Calculated properties

With GGA-PBE, we obtain for a neutral W vacancy (V$_\text{W}$) (site 2 of 2) in ordered W$_{0.75}$Mo$_{0.25}$Si$_2$ (#47) (periodic cell with 24 atoms) (remark: doubtful: the average over energy may be far from the value at the Fermi level itself, and can even change the other way) a density of states within about 0.4 eV of the Fermi level of 0.157 states/eV per atom.
With SCAN, we obtain for B3CIr6LuY (P-6m2) (remark: doubtful: it includes the strain energy of another functional's geometry) an energy of mixing from LuYIr6B4 and LuYIr6C4 in the P6/mmm structure of -7.111 meV/atom.